First-principles data

At the DFT-LDA level, wz-GaN:Li,Ti with 4.17% Li and 8.33% Ti as percentages of all cation sites (σ = 0, monodomain, single SQS configuration, Ga42Ti4Li2N48) (remark: not checked against measurements) shows a piezoelectric modulus e33 of 0.87 C/m², a piezoelectric modulus e31 of -0.43 C/m², a piezoelectric modulus e15 of -0.28 C/m² and a thin-film piezoelectric stress constant e31,f (clamped) of -0.69 C/m². According to ωB97M(2) with measured sublimation enthalpies and rev-vdW-DF2's formation energy of the solid, the reaction Ru(tmm)(CO)3(g) + SiH4(g) → RuSi(s) + 2 C2H4(g) + 3 CO(g) + H2(g) (tmm: trimethylenemethane) (remark: the same calculation in ωB97M-V missed its lab check) has a ΔH_rxn(298 K) of 0.74 eV.